Crystal  Space group  System  Method  Remark  Result
NiPt2Ru  P4/mmm  lattice parameters set to RuNiCu2 values  DFT (PBEsol)  -  net spin moment 0.00 μ_B/atom
Ba6GeO10Si  I-42m  -0.5% equibiaxial strain in (110)  r2SCAN meta-GGA  -  E_strained − E_unstrained 0.497 meV per atom; average in-plane stress (σ_xx + σ_yy)/2 (tensile > 0) -0.732 GPa
C3Si5  P-43m  -1.5% equibiaxial strain in (001)  DFT (PBE)  -  frequency of the lowest Γ-point optical mode (negative values denote imaginary frequencies) 242.8 cm^-1
MoN2W  P-6m2  -  PET-MAD-S 1.6 (machine-learned potential)  -  frequency of the lowest Γ-point optical mode (negative values denote imaginary frequencies) 92.40 cm^-1
Ge3Si  R3m  -  DFT (PBE)  -  lattice parameter a 4.021 Å; c 19.70 Å; mass per unit volume 4.443 g/cm3; mean nearest-neighbor separation 2.446 Å
lanthanum scandate (LaScO3)  I4/mcm  -  DFT (PBE)  -  reciprocal of the direction-averaged inverse hole effective mass 0.794 m0
PdTh2  I4/mcm  lattice parameters set to Th2Cu values  DFT (PBEsol)  without LO-TO splitting  ω_max(Γ) 181 cm^-1
AsB2N  P-6m2  -  vdW-DF-C09  -  volume 12.9 Å³ per atom
stannite copper iron tin sulfide  -  uniaxial strain ∥ [110]: +4.5%, transverse dimensions constant  DFT (PBE)  -  density of electronic states g(E) within roughly 0.2 eV on either side of the Fermi level 0.342 states/eV per atom; spin polarization near the Fermi level -61.76 %; maximum site-projected spin moment 3.113 μ_B; E_strained − E_unstrained 13.13 meV per atom; σ (uniaxial, tension positive) 4.624 GPa
AlScCl6  R3  -  PET-OMat-S+D3(BJ) (machine-learned potential)  -  bulk modulus 19 GPa
HfS6Zr2  P-3m1  -1.2% equibiaxial strain in (10-10)  DFT-LDA  -  volume 17.6 Å³ per atom
Ag2HfS4W  P3m1  external pressure of 1 GPa  DFT (PBE)  -  lattice parameter a 3.329 Å; c 15.71 Å; mass per unit volume 7.777 g/cm3; mean nearest-neighbor separation 2.487 Å; mean distance between the hafnium site and the 6 closest atoms 2.527 Å